Pb4H6Cl10Si4 in P-1, at 1.5 GPa; DFT (LDA); calculated band gap 2.34 eV
Co2Au10InSn3 in Cm, spins ferromagnetic; DFT-HSE06 (remark: doubtful: it relaxed to a cell whose proportions differ from the given one's by over 8%); volume 18.2 Å³/atom
Cu2 Se1 Te2 Ti1 in No. 36, uniaxial [010] strain of -1.5%; DFT-r2SCAN; lattice constant a 12.82 Å; lattice constant b 6.348 Å; lattice constant c 6.307 Å; density 6.591 g/cm³; mean distance to the nearest neighbour 2.461 Å; shortest distance from Te to its first shell of neighbours 2.632 Å
Al1 N1 Sm1 Ti2 in No. 123; DFT-PBEsol; density of states within about 0.2 eV of the Fermi level 1.875 states/eV per atom; spin polarisation near the Fermi level 59.84 %; largest spin moment on one atom 5.276 μB
zincblende FeN in No. 216; SevenNet-0 (machine-learned potential); longitudinal speed of sound in a polycrystal 6.798 km/s; transverse speed of sound in a polycrystal 2.092 km/s; elastic Debye temperature 335.4 K
Ge4 Hf2 Nb1 Ni4 in No. 71; AM05; density of states within about 0.4 eV of the Fermi level 0.507 states/eV per atom
Cu1 Sb1 U1 in No. 194; MACE-MPA-0 (machine-learned potential); lowest optical phonon at the zone centre (negative if imaginary) 43.48 cm⁻¹
Cr1 Cu5 in No. 8; DFT-PBEsol; mean distance from the Cu site to its 12 nearest neighbours 2.544 Å
Cu2 O4 Pd1 Pt1 in No. 10, uniaxial [001] strain of -1%; PBEsol+DMFT; largest lasting moment of a d shell in the paramagnet 0.555 μB; largest instantaneous moment of a d shell 0.972 μB; mass enhancement of the quasiparticles 2.051
Co1 Ir2 Ni1 Y2 in No. 12; HISS; calculated band gap 0.00 eV
Li2 O4 Si1 Zn1 in No. 12; GAM; hole mass (harmonic mean over directions) 1.340 m_e
C4H10Se in No. 1, +0.5% biaxial strain parallel to (010); rVV10; volume 9.3 Å³/atom